Calculated properties

Crystal; Space group; System; Method; Remark; Result
triclinic Y3Sc2AlN6; P1; -; r2SCAN; -; "lattice constant a 6.526 Å; lattice constant b 6.511 Å; lattice constant c 7.504 Å"
trigonal ordered PtS1.6Se0.4; P-3m1; Sb substitutional on S (SbS) (site 1 of 4), 1 out of 24; HSE06+D3(BJ); -; "calculated widest gap near the Fermi level 0.269 eV; calculated gap between filled and empty levels 0.000 eV"
tetragonal lithium aluminum hydride; I41/a; (001) slab, slab thickness = 10.4 Å; rev-vdW-DF2; -; electron affinity 2.4 eV
monoclinic Co3TlInO8; Cm; -; PBEsol; -; bulk modulus 175 GPa
TaNbW4Mo2; P-4m2; -; HISS; -; density of states within about 0.4 eV of the Fermi level 0.325 states/eV per atom
tetragonal K2MgH4; I4/mmm; (001) slab, slab thickness = 6.7 Å; PBEsol+D3(BJ); -; surface energy 0.3 J/m2
rhombohedral Sr3VPO8; R3m; -; PBEsol; doubtful; mean electron effective mass 5.43 m_e
Li2TlAsS4; I-42m; -; PET-MAD-S 1.6 (machine-learned potential); -; formation energy -0.8 eV/atom
hexagonal Ta2Ti; P63/mmc; -; r2SCAN; -; volume 18 Å³/atom
orthorhombic ZnSi2O5; Cmcm; (001) slab, slab thickness = 14.6 Å; HSE06; -; calculated smallest direct gap 5.034 eV
rhombohedral Cd4ZnSTe4; R3m; (11-20) slab, slab thickness = 6.6 Å; r2SCAN; -; surface energy 0.3 J/m2
tetragonal Rh4Ni5; I4/mmm; -; r2SCAN; -; formation energy 0.0 eV/atom